SrNpF6 in Fm-3m / r²SCAN / nearest-neighbour Np–F distance: 2.17 angstrom / nearest-neighbour Sr–F distance: 2.41 angstrom
K3NiOs2O9 in P-3m1, no. 164 / r²SCAN+U / nearest-neighbour Os–O distance: 1.84 angstrom / nearest-neighbour Ni–O distance: 2.07 angstrom / nearest-neighbour K–O distance: 2.73 angstrom
BeBrCl in Ima2, no. 46 / r²SCAN+rVV10 / nearest-neighbour Be–Cl distance: 2.03 angstrom / nearest-neighbour Be–Br distance: 2.19 angstrom
Ni2ScTe3 in P21/m / r²SCAN+rVV10 / nearest-neighbour Ni–Te distance: 2.50 angstrom / nearest-neighbour Ni–Sc distance: 2.74 angstrom